DFT results

When a (101)-oriented surface of tetragonal rhodium(IV) oxide (RhO2) (space group #136) is calculated with DFT-r2SCAN, the workfunction is 5.78 eV. When a (170)-oriented surface of orthorhombic Zn3Pt2Sr3 (space group #63) is calculated with DFT-r2SCAN, the workfunction is 2.59 eV. When the (110) surface of Hf3Sn (space group P42/n) is calculated with r²SCAN+rVV10, the workfunction is 4.00 eV. When a (121)-oriented surface of triclinic ZnZr6O (space group #2) is calculated with DFT-r2SCAN, the workfunction is 3.85 eV. We ran DFT-r2SCAN on the (201) surface of Hf2Zr2N3 (space group C2/m) and found that its workfunction is 3.41 eV. When the (110) surface of BaPd3Ag2 (space group Cmmm) is calculated with DFT-r2SCAN, the workfunction is 2.72 eV. When a (331)-oriented surface of CaF2-type cobalt disilicide (no spin) is calculated with DFT-PBEsol, the workfunction is 4.94 eV. Experimentally, CoSi2 (Fm-3m) has a work function of 4.4 eV (approximate mid-value of reported values). We ran r²SCAN+rVV10 on a (001)-oriented surface of orthorhombic Zr2Pa (space group #63) and found that its workfunction is 4.08 eV. We ran r²SCAN+rVV10 on the (10-14) surface of Sb2AsTe (space group R-3m) and found that its workfunction is 4.45 eV. We ran DFT-r2SCAN on a (20-21)-oriented surface of hexagonal TiThGe3 (space group #194) and found that its workfunction is 3.78 eV. When a (31-1)-oriented surface of monoclinic Cr2Ta2C3 (space group #12) is calculated with DFT-r2SCAN, the workfunction is 4.08 eV. We ran DFT-r2SCAN on the (150) surface of Hf3GaC (space group Cmcm) and found that its workfunction is 3.65 eV. When a (110)-oriented surface of cubic ZnIrZr2 (space group #225) is calculated with DFT-r2SCAN, the workfunction is 3.86 eV. When a (110)-oriented surface of tetragonal Bi2PbO6 (space group #136) is calculated with DFT-r2SCAN, the workfunction is 5.94 eV. We ran DFT-r2SCAN on a (110)-oriented surface of cubic Hf3CS3 (space group #214) and found that its workfunction is 4.62 eV. We ran r²SCAN+rVV10 on the (10-10) surface of Zr5CuBi3 (space group P63/mcm) and found that its workfunction is 4.08 eV. We ran DFT-r2SCAN on the (101) surface of MnCoAs (space group Pnma) and found that its workfunction is 4.17 eV. When the (010) surface of ZrTe5 (space group Cmcm) is calculated with r²SCAN+rVV10, the workfunction is 4.43 eV. When the (30-31) surface of Hf3Al (space group P63/mmc) is calculated with DFT-r2SCAN, the workfunction is 3.80 eV. When the (001) surface of SrCu2As2 (space group I4/mmm) is calculated with DFT-r2SCAN, the workfunction is 2.19 eV. We ran r²SCAN+rVV10 on a (01-12)-oriented surface of rhombohedral Sb3Te2 (space group #166) and found that its workfunction is 4.29 eV. When a (001)-oriented surface of tetragonal Ni2CuO4 (space group #141) is calculated with DFT-r2SCAN, the workfunction is 5.32 eV. When the (10-11) surface of LaPt2B (space group P6222) is calculated with DFT-r2SCAN, the workfunction is 2.60 eV. We ran DFT-r2SCAN on the (111) surface of Y3Ge2 (space group P4/mbm) and found that its workfunction is 3.77 eV. We ran DFT-r2SCAN on a (111)-oriented surface of orthorhombic Pt2MnSc (space group #47) and found that its workfunction is 3.80 eV. We ran DFT-r2SCAN on the (11-23) surface of δ-AuSn (space group P63/mmc) and found that its workfunction is 4.44 eV. We ran DFT-r2SCAN on a (011)-oriented surface of orthorhombic Bi2Ce3S (space group #71) and found that its workfunction is 3.05 eV. When a (20-21)-oriented surface of hexagonal GaHf4N2 (space group #194) is calculated with DFT-r2SCAN, the workfunction is 3.84 eV. We ran DFT-r2SCAN on the (001) surface of Tb2Ir2Ge (space group C2/c) and found that its workfunction is 3.23 eV. We ran DFT-r2SCAN on the (001) surface of Ni5SiS2 (space group I4/mmm) and found that its workfunction is 5.30 eV. When a (100)-oriented surface of orthorhombic Zr5Ge2Sb2 (space group #63) is calculated with DFT-r2SCAN, the workfunction is 4.27 eV. When a (001)-oriented surface of tetragonal ThGeTe (space group #139) is calculated with r²SCAN+rVV10, the workfunction is 4.94 eV.